| Crystal | Space group | System | Theory | Remark | Result |
|---|---|---|---|---|---|
| Mn2CuGa | #123 | - | r²SCAN | - | formation energy from the elements -0.14 eV/atom |
| SiPN3 | Cc | (010) surface | r²SCAN | - | IP 6.74 eV |
| Ti2VO6 | #14 | - | r2SCAN+U | - | modulus of elasticity in shear 98 GPa; modulus of elasticity 256 GPa |
| (C2H5ON)(As4O6) | #5 | - | HSE06+D3 | - | magnetization M 0.00 μB/atom |
| AlIrO3 | #194 | - | PET-MAD, harmonic, on a structure that the potential relaxed and DFT didn't | - | lowest Γ-point optical phonon frequency from a machine-learned potential (negative if imaginary) 75 cm⁻¹; highest Γ-point phonon frequency without LO-TO splitting (machine-learning potential) 668 cm⁻¹; lowest phonon frequency at cell-doubling wavevectors from a machine-learning potential (negative if imaginary) 51 cm⁻¹; imaginary soft-mode frequency from an ML potential (most negative value, 0 if none) 0 cm⁻¹; phonon ω_max (MLIP) 753 cm⁻¹; MLIP-predicted mean phonon wavenumber 443 cm⁻¹ |
| MnAl3Ge | #2 | no spin | r²SCAN | - | calculated density 4.72 g/cc; atomisation energy per atom 3.53 eV/atom; density of states at the Fermi level 0.498 per eV per atom |
| Ba2SnGeO6 | #194 | - | r²SCAN | - | formation energy from the elements -2.44 eV/atom |
| FeInO3 | #160 | - | r²SCAN | - | formation energy from the elements -1.75 eV/atom |
| NaLaFeO4 | #129 | - | r2SCAN+U | the magnetic order is undecided | highest magnetic moment on any atom 3.23 μB; saturation magnetization 0.52 T; magnitude of the spin polarisation of the Fermi-level density of states 100 %; lowest energy among non-FM spin configurations, referenced to FM 2 meV per magnetic atom |
| Ta2Fe6C | I4/mmm | (101) surface | r²SCAN | - | E_surf 2.73 J/m2 |
| MnPd4H | #38 | - | r²SCAN | - | modulus of elasticity in shear 57 GPa; modulus of elasticity 152 GPa |
| Be2AlCN | #156 | - | r²SCAN | - | average volume per atom 7.5 Å³ per atom |
| Ga7C | #14 | - | r²SCAN | - | average volume per atom 18.8 Å³ per atom |
| In2BiSb | #10 | (001) surface | r2SCAN+rVV10 | - | E_surf 0.35 J/m2 |
| Ag4NiTe4 | #2 | - | r2SCAN+rVV10 | - | formation energy from the elements -0.09 eV/atom |
| Ni2Pd4CuAg | P4/mmm | - | r²SCAN | - | formation energy from the elements -0.03 eV/atom |
| AlGe4 | P-1 | - | r²SCAN | - | calculated density 4.79 g/cc; energy relative to competing phases 62 meV/atom; atomisation energy per atom 3.76 eV/atom; density of states at the Fermi level 0.14 per eV per atom |
| PbMgCd4O2(OH)6F4 | #6 | - | r2SCAN+rVV10 | - | calculated density 5.73 g/cc; energy relative to competing phases 20 meV/atom; atomisation energy per atom 3.78 eV/atom |
| Y3MnO6 | C2/c | - | r2SCAN+U | - | highest magnetic moment on any atom 3.27 μB; saturation magnetization 0.00 T; lowest energy among non-FM spin configurations, referenced to FM -7 meV per magnetic atom |
| Mn2TiO7 | #20 | - | r²SCAN | - | computed minimum direct energy gap 0.39 eV |
| TaNb2Te5 | #20 | - | r2SCAN+rVV10 | - | calculated density 8.01 g/cc; energy relative to competing phases 29 meV/atom; atomisation energy per atom 4.78 eV/atom; density of states at the Fermi level 0.39 per eV per atom |
| ZnAlSbSe | #160 | - | r2SCAN+rVV10 | - | average volume per atom 25.9 Å³ per atom |
| ZrTi5C6 | C2/m | - | r²SCAN | - | calculated density 5.23 g/cc; energy relative to competing phases 45 meV/atom; atomisation energy per atom 7.17 eV/atom; density of states at the Fermi level 0.13 per eV per atom |
| Cr2O5 | #59 | double counting: following, bands: r2scan, kelvin: 600 | r2SCAN+DMFT at 600 K, paramagnetic | - | paramagnetic bandgap E_g calculated with DMFT 0.0 eV; largest long-lived local moment of the paramagnet along a single axis from dynamical mean-field theory 0.24 μB; largest DMFT instantaneous local moment m_inst along the spin quantisation axis 1.69 μB |
| HfTi2 | #191 | (10-12) surface | r²SCAN | - | electron work function 3.64 eV |
| Sr3NiO4 | #47 | - | r²SCAN | - | computed VBM–CBM gap 0.30 eV |
| ThFeC | #131 | - | r²SCAN | - | average volume per atom 17.4 Å³ per atom |
| Fe3CuAl2 | #38 | - | GGA-PBEsol | - | average volume per atom 11.7 Å³ per atom |
| TeO2 | I-42d | (101) surface | r2SCAN+D4 | - | IP 5.21 eV |
| In5As11O24 | #5 | - | HSE | - | computed minimum direct energy gap 4.33 eV; computed band gap in the presence of spin-orbit coupling 4.26 eV |
| NdRu2O5 | Pnma | - | r²SCAN | 4f moments left out | magnetization M 0.00 μB/atom |
| Sr2Cu2IrO5 | #58 | - | r²SCAN | - | average volume per atom 14.0 Å³ per atom |